Calculated properties

Within DFT-r2SCAN, a neutral missing palladium atom (v_{Pd}) in Y4Rh3Pd in No. 123 (simulation box of 32 atoms) is found to have a density of states within about 0.4 eV of the Fermi level of 0.498 states/eV per atom.

Silicon at the titanium position (Si_{Ti}) in Ti3Sn in No. 221 (site fraction 1/24) was studied in DFT-PBEsol, where its density of states within about 0.4 eV of the Fermi level equals 1.332 states/eV per atom.

Within DFT-r2SCAN, PdPt3Se8 in No. 148 is found to have a density of states within about 0.4 eV of the Fermi level of 0.608 states/eV per atom, a Poisson's ratio (Hill average) of 0.378, a longitudinal speed of sound in a polycrystal of 4.035 km/s, a transverse speed of sound in a polycrystal of 1.785 km/s and an elastic Debye temperature of 221.7 K.

Within r2SCAN+SOC, aluminum at the gallium position (Al_{Ga}) in TiNb6Ga in No. 38 (site fraction 1/4) is found to have a density of states within about 0.4 eV of the Fermi level of 1.005 states/eV per atom.

Within DFT-r2SCAN, Sc8Pt6SnGe in Fmm2 is found to have a density of states within about 0.4 eV of the Fermi level of 0.637 states/eV per atom and an energy of mixing from Sc4Pt3Ge and Sc4Pt3Sn in the Pmm2 structure of 5.647 meV/atom.

A neutral tungsten antisite on the tantalum site (W_{Ta}) (next to 1 Nb, 3 Ta and 4 W) in ordered Ta0.6Nb0.4W in No. 10 (simulation box of 40 atoms) was studied in r2SCAN+SOC, where its density of states within about 0.4 eV of the Fermi level equals 0.734 states/eV per atom.

Within MVS, Y8PtSe3S4 in No. 166 is found to have a density of states within about 0.4 eV of the Fermi level of 0.437 states/eV per atom.

ScHfZn2 in No. 123 was studied in optPBE-vdW, where its density of states within about 0.4 eV of the Fermi level equals 0.787 states/eV per atom.

Hafnium at the aluminum position (Hf_{Al}) (site 2 of 3) in FeAl6 in No. 63 (site fraction 1/24) was studied in DFT-r2SCAN, where its density of states within about 0.4 eV of the Fermi level equals 0.334 states/eV per atom.

Ca2TaIr4Si3 in No. 115 was studied in DFT-r2SCAN, where its density of states within about 0.4 eV of the Fermi level equals 0.487 states/eV per atom.

Within DFT-HSE06, rhenium at the niobium position (Re_{Nb}) in cubic perovskite BaNbO3 in No. 221 (site fraction 1/8) (remark: doubtful) is found to have a density of states within about 0.4 eV of the Fermi level of 0.151 states/eV per atom.

A neutral missing zirconium atom (v_{Zr}) in Zr4NiCu in No. 124 (simulation box of 24 atoms) was studied in DFT-HSE06, where its density of states within about 0.4 eV of the Fermi level equals 0.818 states/eV per atom.

CaPtGe in No. 14 was studied in OFR2, where its density of states within about 0.4 eV of the Fermi level equals 0.275 states/eV per atom.

Within vdW-DF3-opt2, Cu5Sn in F-43m is found to have a density of states within about 0.4 eV of the Fermi level of 0.387 states/eV per atom.

ZrSeTe in No. 8 was studied in r2SCAN+rVV10, where its density of states within about 0.4 eV of the Fermi level equals 0.191 states/eV per atom.

BaPd3Ga4 in No. 123 was studied in r2SCAN+SOC, where its density of states within about 0.4 eV of the Fermi level equals 0.417 states/eV per atom.

Within r2SCAN+SOC, lead at the magnesium position (Pb_{Mg}) (site 1 of 5) in Mg12In3Bi in No. 123 (site fraction 1/24) is found to have a density of states within about 0.4 eV of the Fermi level of 0.361 states/eV per atom.

Within HSE12, Sc3ZnO in No. 221 is found to have a density of states within about 0.4 eV of the Fermi level of 0.328 states/eV per atom.

Mg8Ga in No. 139 was studied in DFT (LDA), where its density of states within about 0.4 eV of the Fermi level equals 0.362 states/eV per atom.

A neutral tin antisite on the indium site (Sn_{In}) in Y3RhPd2In2Sn in No. 8 (simulation box of 27 atoms) was studied in DFT-HSE06, where its density of states within about 0.4 eV of the Fermi level equals 0.491 states/eV per atom.

Within MS-PBEl, niobium at the platinum position (Nb_{Pt}) (site 1 of 2) in SnPt3Se8 in No. 164 (site fraction 1/9) is found to have a density of states within about 0.4 eV of the Fermi level of 0.175 states/eV per atom.

Within DFT-r2SCAN, a neutral W vacancy in WMo7 in P4/mmm (32-atom cell) (remark: doubtful) is found to have a density of states within about 0.4 eV of the Fermi level of 0.568 states/eV per atom.

Within SCAN, the neutral aluminum self-interstitial (Al_{i}) in Ti2AlN in No. 160 (simulation box of 28 atoms) (remark: doubtful: the cell, or its vacuum, may be too small for this result) is found to have a density of states within about 0.4 eV of the Fermi level of 0.366 states/eV per atom.

A neutral missing cobalt atom (v_{Co}) (next to 6 Co, 1 Mo and 5 W) in W2MoCo3 in No. 25 (simulation box of 36 atoms) was studied in DFT-r2SCAN, where its density of states within about 0.4 eV of the Fermi level equals 1.083 states/eV per atom.

Within DFT-PBEsol, antimony at the selenium position (Sb_{Se}) (next to 4 Cu) in ordered Cu2Te0.5Se2.5 in No. 59 (site fraction 1/20) is found to have a density of states within about 0.4 eV of the Fermi level of 0.538 states/eV per atom.

Within DFT (LDA), Y2ZnSi in No. 12 is found to have a density of states within about 0.4 eV of the Fermi level of 0.558 states/eV per atom.

Ag3Al5 in No. 10 was studied in MS-PBEl, where its density of states within about 0.4 eV of the Fermi level equals 0.302 states/eV per atom.

Within DFT-HSE06, phosphorus at the tellurium position (P_{Te}) (site 3 of 3) in Sc5SiTe5 in No. 2 (site fraction 1/15) is found to have a density of states within about 0.4 eV of the Fermi level of 0.204 states/eV per atom.

O substituting for N in CrWCN in P3m1 (1 in 9) was studied in DFT-r2SCAN (remark: doubtful: the cells may be in different spin or electronic states, so their differences needn't come from the stated change), where its density of states within about 0.4 eV of the Fermi level equals 0.284 states/eV per atom and its net spin moment of the cell equals 0.829 μB.

YScB4 in No. 191 was studied in r2SCAN+rVV10, where its density of states within about 0.4 eV of the Fermi level equals 0.286 states/eV per atom.

Cadmium at the aluminum position (Cd_{Al}) (3-fold site) in D011 nickel trialuminide (site fraction 1/24) was studied in mBEEF, where its density of states within about 0.4 eV of the Fermi level equals 0.292 states/eV per atom.

Within HISS, RuIr3 in No. 139 is found to have a density of states within about 0.4 eV of the Fermi level of 0.587 states/eV per atom.